Simulation summary

1. Rb2EuBr4 [Pbam]: r2SCAN+rVV10 hole mass (along c) 47 m_e
2. Mn2RhS4 [P4122]: r2SCAN shifted to the HSE06 gap refractive index at 589 nm (across c) 3.76, refractive index at 589 nm (along c) 3.71
3. BaNi6P2 [P4/mmm]: DFT-r2SCAN colour CIELAB (L*) 79, colour CIELAB (a*) 1, colour CIELAB (b*) 8, colour CIELAB (C*) 8
4. Pd5SnP [P4/mmm]: DFT-r2SCAN mean Bader basin volume (Pd) 16.1 Å³, mean Bader basin volume (Sn) 15.9 Å³, mean Bader basin volume (P) 12.6 Å³
5. K2TlAlO4 [I-4]: DFT-HSE06 calculated least direct gap 3.56 eV, calculated band gap with spin-orbit coupling 3.34 eV, calculated least direct gap with spin-orbit coupling 3.56 eV
6. IrPdSi [Pnma]: DFT-r2SCAN elastic constant (C11) 224 GPa, elastic constant (C12) 171 GPa, elastic constant (C13) 196 GPa, elastic constant (C22) 304 GPa, elastic constant (C23) 196 GPa, elastic constant (C33) 382 GPa
7. SrY2Zn3 [P4/mmm]: DFT-r2SCAN calculated band gap 0.00 eV
8. Sr3In2Sn3 [Cmcm]: DFT-r2SCAN electrons per atom (filled shells, Sn 5p) 3.3, band centre from the Fermi level (filled shells, Sn 5p) -2.25 eV
9. Er3CrS6 [Pnnm]: r2SCAN shifted to the HSE06 gap refractive index at 589 nm (along a) 3.14, refractive index at 589 nm (along b) 3.27, refractive index at 589 nm (along c) 3.18
10. Mg6GaAl2 [C2/c]: DFT-r2SCAN plasma frequency 5.13 eV, rms Fermi velocity 7.52 ×10⁵ m/s, resistivity times mean free path 15.2 ×10⁻¹⁶ Ω m², lowest plasma frequency 4.40 eV, highest plasma frequency 5.79 eV, resistivity times mean free path along best axis 12.7 ×10⁻¹⁶ Ω m²
11. La2Pd9Al [Cmmm]: DFT-r2SCAN states at the Fermi level per eV per atom of its element (La 5d) 0.35, states at the Fermi level per eV per atom of its element (La 4f) 0.039, states at the Fermi level per eV per atom of its element (Pd 4d) 0.28, states at the Fermi level per eV per atom of its element (Al 3p) 0.45
12. La4Ni2Cu [Cc]: DFT-r2SCAN mean Bader basin volume (La) 26.1 Å³, mean Bader basin volume (Ni) 24.6 Å³, mean Bader basin volume (Cu) 25.6 Å³
13. Ca6Ag3Sn5 [Cm]: DFT-r2SCAN elastic constant (C11) 81.3 GPa, elastic constant (C12) 28.8 GPa, elastic constant (C13) 29.5 GPa, elastic constant (C22) 81.2 GPa, elastic constant (C23) 29.1 GPa, elastic constant (C33) 80.5 GPa
14. TlCuPaSe3 [Cmcm]: r2SCAN+rVV10 shifted to the HSE06 gap refractive index at long wavelengths 2.63, electronic permittivity 6.93, refractive index at 589 nm 2.83, birefringence at long wavelengths 0.164, birefringence at 589 nm 0.236, onset of direct absorption at 1 per μm 2.32 eV
15. BaSr(CN2)Cl2 [Cm]: DFT-r2SCAN volume 23.1 Å³/atom
16. LaPtAl [P-62m]: DFT-r2SCAN elastic constant (C11) 116 GPa, elastic constant (C12) 69.3 GPa, elastic constant (C13) 83.3 GPa, elastic constant (C33) 186 GPa, elastic constant (C44) 49.4 GPa